Simulation summary

Task: estimate the B3LYP-D4/C-PCM with 12 explicit outer waters result for Ga(C₅H₁₀NO₂S)(H₂O)₄²⁺ (aq) (octahedral, singlet, ligand bound by 1 amine N and 1 carboxyl O; ligand, in any protonation state: L-methioninate).
Answer: mean length of the Ga–O bonds to the ligand's carboxyl donors 1.972 Å, ⟨r(Ga–N_amine)⟩ 2.059 Å, average gallium–water bond length 2.013 Å, number of solute–outer water hydrogen bonds with the solute as donor 8 and total number of HBs accepted from the outer solvating waters 4